Formula; System; Method; Remark; Result
gaseous TiF(NH3); name: amminefluorotitanium; ωB97X-D3(BJ); a ground state's spin is unsure; "Hirshfeld charge on the Ti atom 0.12 e; Hirshfeld charge on the F atom -0.36 e; Hirshfeld charge on the ammine ligand 0.24 e; Hirshfeld spin population on the Ti atom 2.86; Hirshfeld spin population on the F atom 0.02; Hirshfeld spin population on the ammine ligand 0.11"
the aqueous cleavage of the B-O bond of B(OH)F-OSi(OH)3 (a cluster model of borosilicate glass) by HF; 3 further explicit waters, etchant at 1 mol/L, an alternative to the lowest path found, associative path; r2SCAN-D4/SMD//B3LYP-D4; this method missed its lab check; Gibbs energy barrier at 25 °C (largest rise from the reactants or any minimum reached first) 52.1 kJ/mol
amorphous-phase SiO2; one Cl2 molecule; transition-state theory on PBE0-D3(BJ) on r2SCAN+rVV10 geometries; "not checked against measurements; a learned potential made the glass; may hold only below about 10^2 Pa; uncertain by an order of magnitude or more; a real film may be far more permeable"; log10 of the permeability in mol/(m s Pa) (dilute gas, 25 °C, median over 5 cells) -38.9
a-InGaZnO4 (low density, 5.53 g/cc); "O atom (bonded to 4 In; 2.92 Å from the defect) at an O vacancy holding two H (charge 0; as two H on metals; the missing O was bonded to 2 In and 1 Zn; nearest metals In at 2.0 Å, Zn at 2.1 Å, In at 2.1 Å, Zn at 3.6 Å and Zn at 3.6 Å)"; LAK on r2SCAN geometries; "such values missed their lab check; a learned potential made the glass"; quadrupole coupling C_Q of ¹⁷O 1.83 MHz